According to PBEsol ΔSCF on r2SCAN+rVV10 geometries, a Cl atom (bonded to Ta, and to Hf of the surface) of intact adsorbed TaCl5 on fluorinated monoclinic HfO2(-111) with a surface F density of 18.3 × 10¹⁴ cm⁻² (coverage 0.76 per nm²) (remark: not checked against measurements; the surface is metastable, as it has a lower form; partly dissociated, with a bond stretched by over 18%; a bond of the surface opens) has a core-level Cl 2p3/2 binding-energy shift (relative to Cl bonded to Ta in gaseous TaCl5, a mean over 5 such atoms) of 0.11 eV.